Task: estimate the PET-MAD-S 1.6 (machine-learned potential) result for orthorhombic InO$_{7}$ScSi$_{2}$ [Imma, #74] ((001) biaxial strain, ε = -3%).
Answer: strain energy per atom 30.61 meV per atom and average in-plane stress (σ$_{xx}$ + σ$_{yy}$)/2 (tensile > 0) -18.33 GPa

Q: What does PET-OMat-S (machine-learned potential) give for trigonal LaLuO$_{3}$ [P3m1, #156] (under biaxial strain of +1.6% in the (11$\bar{2}$0) plane, other dimensions fixed)?
A: The strain energy per atom is 5.457 meV per atom and the average in-plane stress (σ$_{xx}$ + σ$_{yy}$)/2 (tensile > 0) is 3.595 GPa.

Q: What does r2SCAN give for K2AgCl [Cmcm] (+4.5% shear strain between [001] and [100])?
A: The strain energy per atom is 2.620 meV per atom and the shear stress is 0.549 GPa.

Q: What does PBEsol+D3 give for rhombohedral AlIn$_{6}$Sb$_{7}$ [R3m, #160] (+1% [0001] uniaxial strain)?
A: The strain energy per atom is 0.766 meV per atom and the applied uniaxial stress (σ > 0 for tension) is 0.729 GPa.